First-principles data

crystal; system; theory; remark; vertical level above valence band of β-Ga2O3 (charge -1 to 0) [eV]; reorganization energy in the final charge state, q = -1 → 0 [eV]; total mass-weighted displacement, 0/-1 [amu^½ Å]
an O vacancy near the interface of amorphous SiO2 on β-Ga2O3(-201); 3.0 Å into the β-Ga2O3 from interface 2, at a site bonded to 4 Ga; HSE06; "one site in one model; one charge is only metastable; this method missed its lab check; includes rebonding"; 2.78; 1.60; 13.8